First-principles data

With DFT-r2SCAN, we obtain for Ta₂CrOs (Fm-3m) a magnetization M of 0.00 μB/atom. Calculations on RbLiS (P4/nmm) with AMSET in r2SCAN with spin-orbit coupling yield a S (AMSET, p = 10¹⁹ cm⁻³, T = 300 K) of 382 μV K⁻¹. Calculations on La₂CI₂ (R-3m) with DFT-r2SCAN yield a high-frequency relative permittivity of 7.88. Calculations on Pb₂Ti₃O₈ (C2/m) with r2SCAN+rVV10 yield a crystal density of 6.44 g cm⁻³, an E_hull (compound itself excluded from the hull) of 39 meV per atom and a crystal binding energy relative to isolated atoms of 6.11 eV per atom.